Calculated properties

We ran GGA-PBE on a freestanding sheet of ordered Hf0.4Zr0.6S2 and found that its electron affinity is 5.2 eV.

When the (010) surface of Li2GaAlO4 (C2/m) (5.7 Å film) is calculated with revPBE+D3(BJ), the electron affinity is 3.1 eV.

We ran GGA-PBE on monoclinic NbAs2 (1 0 0) (C2/m) (4.1 Å thick film) and found that its mean distance to the nearest neighbour is 2.586 Å, its distance between the film's outermost nuclei is 3.316 Å and its shortest distance between two atoms is 2.547 Å.

When a neutral molybdenum monovacancy (next to 4 Ag, 4 Ir, 1 Mo and 3 W) in monoclinic W4Mo2Ir3Ag3 (Pm) (supercell of 24 atoms) is calculated with GGA-PBEsol, the density of states within about 0.4 eV of the Fermi level is 0.663 states/eV per atom.

When a neutral sulfur monovacancy (next to 1 Ga and 2 In) in orthorhombic ordered In0.5Ga0.5S (Pmn21) (32-atom supercell, referenced to the pure elements) is calculated with GGA-PBEsol, the formation energy is 2.2 eV.

We ran GGA-PBE on orthorhombic RhPtO4 (0 1 0) (Cmmm) (9.6 Å thick film) and found that its work function is 6.5 eV.

We ran r2SCAN meta-GGA on monoclinic HfMoO5 (Cm) and found that its shortest distance between two atoms is 1.715 Å.

When NiAs-type CrSb (10-10) (3.5 Å thick film) is calculated with GGA-PBE, the surface energy is 0.9 J/m2.

We ran GGA-PBEsol on tetragonal YSc2InN4 (1 0 0) (I-4m2) (9.2 Å thick film) and found that its mean distance to the nearest neighbour is 2.207 Å, its distance between the film's outermost nuclei is 7.141 Å and its shortest distance between two atoms is 2.134 Å.

We ran MACE-MPA-0 (machine-learned potential) on MnMoN2 (P63/mmc) and found that its volume is 9 Å³/atom.

We ran PBE+D3(BJ) on a (100) film of BaHCl (about 9 Å thick, with Ca for the outermost Ba) and found that its electron affinity is 2.1 eV.

We ran r2SCAN meta-GGA on hcp Cu (P63/mmc) (under +2% of biaxial strain in the (0001) plane) and found that its density of states within about 0.4 eV of the Fermi level is 0.303 states/eV per atom.

We ran GGA-PBEsol on orthorhombic ZrSi2 (0 0 1) (Cmcm) (7.3 Å thick film) and found that its surface energy is 1.7 J/m2.

When monoclinic ordered Hf0.5Ti0.5Si (0 1 0) (P21/m) (7.4 Å thick film) is calculated with GGA-PBE, the work function is 3.7 eV.

When phosphorus substituting for germanium in B20 RuGe (P213) (1 in every 16 substituted) is calculated with GGA-PBEsol, the calculated gap between filled and empty levels is 0.000 eV.

When orthorhombic BaCaF2Cl2 (Imma) is calculated with PET-MAD-S 1.6 (machine-learned potential), the formation energy is -3.6 eV/atom.

We ran r2SCAN meta-GGA on cubic NaSr2O6Cl (Fm-3m) and found that its calculated band gap is 1.8 eV.

We ran GGA-PBEsol on Pb substituting for Hf in HfZrCN (R3m) (1 in 7) and found that its density of states within about 0.4 eV of the Fermi level is 0.248 states/eV per atom.

When a (10-10) film of K2RhF6 (about 10 Å thick, with Rb for the outermost K) is calculated with GGA-PBEsol, the work function is 4.9 eV.

We ran MACE-MPA-0 (machine-learned potential) on monoclinic Ti5NbN6 (C2/m) (remark: without LO-TO splitting) and found that its highest zone-center phonon frequency is 581 cm-1.

We ran DFT-LDA on trigonal Si6CGe5 (P3m1) and found that its density of states within about 0.4 eV of the Fermi level is 0.085 states/eV per atom.

When the (0001) surface of alpha-quartz GeO2 (P3221) (9.6 Å film) is calculated with HSE06 hybrid DFT, the calculated band gap is 5.1 eV. Experimentally, bulk GeO2 (hexagonal, quartz type, P3121) has a band gap of 6.6 eV.

We ran GGA-PBE on H2YGaO4 (Pm) (remark: doubtful) and found that its hole mass (harmonic mean over directions) is 2.829 m_e.

We ran HSE06 hybrid DFT on niobium substituting for titanium in tetragonal ordered Hf0.5Ti0.5O2 (I-4m2) (-1.6% (001) epitaxial strain, dopant fraction 1/5) and found that its calculated widest gap near the Fermi level is 3.647 eV and its calculated gap between filled and empty levels is 0.000 eV. Measurements on Hf0.5Ti0.5O2 (orthorhombic, Pbcn) find an optical gap of 3.42 eV (film, annealed, indirect allowed transition, XPS Hf:Ti 0.38:0.62, optical absorption).

We ran PET-MAD-S 1.6 (machine-learned potential) on orthorhombic TiTa2Si6 (C222) (remark: without LO-TO splitting) and found that its highest zone-center phonon frequency is 386 cm-1.

When a freestanding sheet of Hf4Zr2Se7S5 is calculated with PET-MAD-S 1.6 (machine-learned potential), the formation energy is -1.7 eV/atom.

When orthorhombic TiSi (0 1 0) (Cmmm) (10.5 Å thick film) is calculated with GGA-PBE, the work function is 3.6 eV.

When orthorhombic HfWO5 (Pmma) is calculated with GGA-PBEsol, the lattice constant a is 7.361 Å, the lattice constant b is 3.826 Å, the lattice constant c is 6.226 Å, the density is 8.379 g/cm³, the mean distance to the nearest neighbour is 1.915 Å and the mean distance from Hf to its 7 nearest neighbours is 2.195 Å.

We ran optB86b-vdW on MoPt2-type VNi2 (0 1 0) (8.8 Å thick film) and found that its work function is 4.7 eV.

We ran GGA-PBE on tungsten substituting for niobium in rhombohedral KNbO3 (R3m) (W doping level: 25%) (remark: doubtful) and found that its net spin moment of the cell is 0.250 μB and its largest spin moment on one atom is 0.038 μB.

We ran GGA-PBEsol on tetragonal ZrWTe8 (1 1 0) (P422) (13.7 Å thick film) and found that its mean distance to the nearest neighbour is 2.803 Å, its distance between the film's outermost nuclei is 13.22 Å and its shortest distance between two atoms is 2.717 Å.

When chlorine substituting for phosphorus in hexagonal HfTiSbP (P63mc) (1 in every 8 substituted) is calculated with MACE-MPA-0 (machine-learned potential), the substitution energy is 2.0 eV.